Simulation summary

Ta$_{4}$Ru$_{5}$Zn (#123), V$_{Ta}^{0}$ defect (8-fold site), 40-atom host supercell by r²SCAN => N(E) within ~0.4 eV of E$_{F}$ 0.548 states/eV per atom